Calculations on the addition of H$_{2}$O to [WO$_{2}$(C$_{4}$H$_{4}$O$_{6}$)(OH)]⁻ with loss of H⁺ to form [WO$_{2}$(C$_{4}$H$_{3}$O$_{6}$)(OH)(H$_{2}$O)]²⁻ in aqueous media (ligand, in any protonation state: L-tartrate) with PBE0-D3(BJ)/SMD//B3LYP-D4 with 12 explicit outer waters (remark: the same calculation in ωB97M-V/SMD missed its lab check; the method's mean absolute error on like measurements is 2.2 log units) yield a pKa at 25 °C of 2.4.